Computed values

PET-OMat-S (machine-learned potential) predicts that Sn substituting for In in Sc3AuIn2 [P4/mmm] (1 in 8) has a substitution energy E_sub of -0.20 eV.